crystal  system  theory  remark  lower limit of log10 of the uptake rate on oxidised TiN over that on SiO2 (150 °C)  lower limit of log10 of the uptake rate on oxidised TiN over that on SiO2 (250 °C)  lower limit of log10 of the uptake rate on oxidised TiN over that on SiO2 (350 °C)  upper limit of log10 of the uptake rate on oxidised TiN over that on SiO2 (150 °C)  upper limit of log10 of the uptake rate on oxidised TiN over that on SiO2 (250 °C)  upper limit of log10 of the uptake rate on oxidised TiN over that on SiO2 (350 °C)
TiN(111), with a full layer of O in the places of the next N, and H on one O in three versus amorphous SiO2 with 4.1 OH per nm²  initial uptake of tricarbonyl(1,3-cyclohexadiene)ruthenium with no inhibitor, precursor at 10 Pa  transition-state theory on optB88-vdW//r2SCAN+rVV10 (no better than guessing on published processes)  r2SCAN+rVV10 missed its lab check on sticking probabilities; first steps on ideal surfaces, not a film's selectivity; one patch of a glass that a learned potential made; the limits are for a further step that takes 1 s or no time; the slab has a lower form; this approach missed its lab check on selectivity; uptake on SiO2 may be too low  -10.4  -8.1  -6.4  -1.9  0.4  0.5